DFT results

formula & space group & case & functional & remark & result \\
\hline
Hf2Zn3In & Fmmm & - & r2SCAN+SOC & - & density of states within about 0.4 eV of the Fermi level 0.436 states/eV per atom \\
Ca2Rh4Sn3Sb & C222 & - & GGA-PBEsol & - & density of states within about 0.4 eV of the Fermi level 0.508 states/eV per atom \\
gamma-MoC & P-6m2 & V substituting for Mo, 1 in 18 & GGA-PBEsol & - & density of states within about 0.4 eV of the Fermi level 0.266 states/eV per atom \\
Ba2IrO4 & I4/mmm & Cs_Ba defect, with 10% cesium & r²SCAN & - & density of states within about 0.4 eV of the Fermi level 0.495 states/eV per atom \\
Pd2Au5Ag & Pbam & - & r2SCAN+SOC & - & density of states within about 0.4 eV of the Fermi level 0.332 states/eV per atom \\
orthorhombic copper(II) selenide & - & - & MS-PBEl & - & density of states within about 0.4 eV of the Fermi level 0.419 states/eV per atom \\
Ca4Ag2InGa & R-3m & Si_Ga defect, 1 out of 4 & GGA-PBEsol & - & density of states within about 0.4 eV of the Fermi level 0.605 states/eV per atom \\
Ni15Sn4Sb & P4/mmm & Bi_Sn defect (site 1 of 2), with 12.5% bismuth & SOGGA & doubtful: the average over energy may be far from the value at the Fermi level itself, and can even change the other way & density of states within about 0.4 eV of the Fermi level 0.644 states/eV per atom \\
Ti2Ni2GeSi & Pmc21 & - & GGA-PBEsol & - & density of states within about 0.4 eV of the Fermi level 0.536 states/eV per atom \\
Pt5B2 & P-1 & neutral V_B defect, cell size N_atoms = 28 & HISS & - & density of states within about 0.4 eV of the Fermi level 0.266 states/eV per atom \\
BaPt3 & R-3m & Sr substituting for Ba, 1 in 8 & BEEF-vdW & - & density of states within about 0.4 eV of the Fermi level 0.484 states/eV per atom \\
Y2PdGa7 & P4mm & - & BEEF-vdW & - & density of states within about 0.4 eV of the Fermi level 0.313 states/eV per atom \\
Mg6Ni2Ag & C2/m & - & HSE & - & density of states within about 0.4 eV of the Fermi level 0.336 states/eV per atom \\
TiV2Sn & P42/mmc & neutral vanadium antisite on the titanium site, cell size N_atoms = 32 & r²SCAN & - & density of states within about 0.4 eV of the Fermi level 1.265 states/eV per atom \\
TiRuSi & Pnma & Nb substituting for Ti, 1 in 8 & r²SCAN & - & density of states within about 0.4 eV of the Fermi level 0.493 states/eV per atom \\
Ca3ScAu4 & P4/mmm & Zn_Au defect (14-fold site), 1 out of 16 & r2SCAN+SOC & doubtful & density of states within about 0.4 eV of the Fermi level 0.533 states/eV per atom \\
TiCo4Cu & F-43m & - & GGA-PBEsol & - & density of states within about 0.4 eV of the Fermi level 1.222 states/eV per atom; spin polarisation near the Fermi level -51.87 %; largest spin moment on one atom 1.132 μB \\
PdNi3N & C2/m & neutral V_Ni defect (site 1 of 3), cell size N_atoms = 30 & r²SCAN & - & density of states within about 0.4 eV of the Fermi level 1.079 states/eV per atom \\
HfSi2 (hafnium disilicide) & C2/c & Sc_Hf defect, 1 out of 10 & HSE & - & density of states within about 0.4 eV of the Fermi level 0.179 states/eV per atom \\
Ga6N3P2As & Pm & neutral V_Ga defect (site 4 of 6), cell size N_atoms = 24 & DFT-LDA & - & density of states within about 0.4 eV of the Fermi level 0.173 states/eV per atom \\
Mn2CoGa & F-43m & As_Ga defect, 1 out of 8 & r²SCAN & - & density of states within about 0.4 eV of the Fermi level 0.335 states/eV per atom; spin polarisation near the Fermi level 22.23 %; net spin moment of the cell 66 μB; largest spin moment on one atom 3.734 μB \\
PtAg3 & I4/mmm & - & DFT-LDA & - & density of states within about 0.4 eV of the Fermi level 0.298 states/eV per atom \\
Ba2YbReO6 & Fm-3m & neutral V_O defect, cell size N_atoms = 40 & r²SCAN & doubtful & density of states within about 0.4 eV of the Fermi level 0.933 states/eV per atom \\
Sr2Pt3AuGa4 & C222 & Si_Ga defect (site 2 of 3), 1 out of 12 & BEEF-vdW & - & density of states within about 0.4 eV of the Fermi level 0.490 states/eV per atom \\